{"compound": "TmIrPtB", "space_group": "P3212", "method": "DFT (PBE)", "shear modulus μ [GPa]": 45, "Young's modulus (Y) [GPa]": 123}
{"compound": "TiRuP", "space_group": "P-62m", "method": "r2SCAN meta-GGA", "shear modulus μ [GPa]": 109, "Young's modulus (Y) [GPa]": 284}
{"compound": "ordered Cs0.5Rb0.5NbO3", "space_group": "P-1", "method": "r2SCAN meta-GGA", "shear modulus μ [GPa]": 15, "Young's modulus (Y) [GPa]": 39}
{"compound": "EuTl", "space_group": "Pm-3m", "method": "r2SCAN meta-GGA", "shear modulus μ [GPa]": 18.9, "Young's modulus (Y) [GPa]": 48}
{"compound": "LuPtSn", "space_group": "P-62m", "method": "r2SCAN meta-GGA", "shear modulus μ [GPa]": 61, "Young's modulus (Y) [GPa]": 158}
{"compound": "RbPtTe", "space_group": "P63/mmc", "method": "r2SCAN meta-GGA", "shear modulus μ [GPa]": 16, "Young's modulus (Y) [GPa]": 43}
{"compound": "Re3Os4Pd", "space_group": "P-6m2", "system": "NSP calculation", "method": "r2SCAN meta-GGA", "shear modulus μ [GPa]": 219, "Young's modulus (Y) [GPa]": 553}
{"compound": "ordered Hf0.5Zr0.5O2", "space_group": "P21", "method": "r2SCAN meta-GGA", "shear modulus μ [GPa]": 113, "Young's modulus (Y) [GPa]": 287}
{"compound": "TlScF6", "space_group": "R-3", "method": "r2SCAN meta-GGA", "shear modulus μ [GPa]": 18, "Young's modulus (Y) [GPa]": 39}
{"compound": "PdUO4", "space_group": "P-1", "system": "NSP calculation", "method": "r2SCAN meta-GGA", "shear modulus μ [GPa]": 35, "Young's modulus (Y) [GPa]": 91}
{"compound": "Na3Fe2N4", "space_group": "P-1", "method": "r2SCAN meta-GGA", "shear modulus μ [GPa]": 32, "Young's modulus (Y) [GPa]": 82}
{"compound": "Sr3C6Se2Cl2", "space_group": "P-3m1", "method": "r2SCAN+rVV10", "shear modulus μ [GPa]": 27.1, "Young's modulus (Y) [GPa]": 69.9}